Computed values

amorphous InGaZnO4 quenched at 3 K/ps, O atom (bonded to 1 In, 1 Ga and 1 Zn; 3.55 Å from the defect) at an O vacancy (charge 0; the missing O was bonded to 1 In, 1 Ga and 2 Zn; nearest metals In at 1.5 Å, Ga at 1.8 Å, Zn at 2.2 Å, Zn at 2.7 Å and Ga at 3.5 Å) / LAK on r2SCAN geometries (remark: such values missed their lab check; a learned potential made the glass; includes a lasting rearrangement of the glass) / C_Q(¹⁷O): 3.88 MHz